CrNbTe5(010) surface (space group P2_1/m, monoclinic), 9.3 Å film / HSE06 (remark: doubtful) / calculated energy band gap 0.24 eV
As5BGa2In2(100) surface (space group I-4m2, tetragonal), 5.9 Å film / HSE06 / calculated energy band gap 0.00 eV
Pd2Y3Zn(10-10) surface (space group P-3m1, trigonal), 12.8 Å film / HSE06 / density of states within about 0.2 eV of the Fermi energy 0.524 states/eV per atom
V3W5 (space group Im-3m, cubic), point defect Nb_V, 1 in 12 / HSE06 / density of states within about 0.4 eV of the Fermi energy 0.502 states/eV per atom